Calculated properties

monoclinic ordered Si$_{0.5}$Ge$_{0.125}$Sn$_{0.375}$ (space group Cm, #8), (001)-plane biaxial strain: -4.5%
functional: DFT (LDA)
density of states within about 0.2 eV of the Fermi level: 0.171 states/eV per atom
energy relative to the unstrained cell: 39.14 meV/atom
mean in-plane stress, positive in tension: -5.815 GPa

tetragonal CHf$_{3}$N$_{3}$Ti (space group P4mm, #99), (110)-plane biaxial strain: +2%, cell clamped out of plane
functional: DFT-r2SCAN
density of states within about 0.2 eV of the Fermi level: 0.312 states/eV per atom
energy relative to the unstrained cell: 17.31 meV/atom
mean in-plane stress, positive in tension: 11.74 GPa

A15 GaV$_{3}$
functional: DFT-PBE
density of states within about 0.2 eV of the Fermi level: 1.814 states/eV per atom

tetragonal Al$_{2}$CoRh (space group P4/mmm, #123), keeping the RuRhAl$_{2}$ lattice
functional: DFT (LDA)
density of states within about 0.2 eV of the Fermi level: 0.401 states/eV per atom
mean Fermi velocity: 3.607 10⁵ m/s
largest spin moment on one atom: 0.000 μB

HfZrNbN3 (space group Imm2), +2% uniaxial strain along [100]
functional: DFT-PBE
density of states within about 0.2 eV of the Fermi level: 0.314 states/eV per atom
energy relative to the unstrained cell: 5.009 meV/atom
uniaxial stress, positive in tension: 6.981 GPa

tetragonal BaO$_{4}$RuSr (space group I4mm, #107), (001)-plane biaxial strain: -3%
functional: DFT-PBE
density of states within about 0.2 eV of the Fermi level: 0.423 states/eV per atom
energy relative to the unstrained cell: 23.97 meV/atom
mean in-plane stress, positive in tension: -9.800 GPa

orthorhombic CCoMnSe (space group Pmn2$_{1}$, #31), keeping the CoMnCTe lattice
functional: DFT-PBEsol
density of states within about 0.2 eV of the Fermi level: 0.568 states/eV per atom
spin polarisation near the Fermi level: -3.48 %
largest spin moment on one atom: 2.278 μB

AgCuSn (space group I4/mmm), +2% uniaxial strain along [110]
functional: DFT-PBE
density of states within about 0.2 eV of the Fermi level: 0.346 states/eV per atom
energy relative to the unstrained cell: 1.467 meV/atom
uniaxial stress, positive in tension: 0.976 GPa